| Formula | Space group | System | Method | Remark | ΔE‡_diss(H2*, r²SCAN) [eV] | H2 dissociation barrier starting from the gas-phase molecule at the r2SCAN level [eV] | r2SCAN energy of H2 fragments coadsorbed on neighboring sites [eV] | Energy of the H2 dissociation transition state with the r2SCAN functional [eV] |
|---|---|---|---|---|---|---|---|---|
| yttrium zirconium nitride (YZr2N3) | No. 71 | (010) surface | DFT (r2SCAN) | on (010), next to N and Y | 0.45 | 0.354 | 0.10 | 0.35 |
| CdAlAsSe | R3m | (11-20) surface | DFT (r2SCAN) | on (11−20), next to Al and As | 1.02 | 0.96 | -0.36 | 0.96 |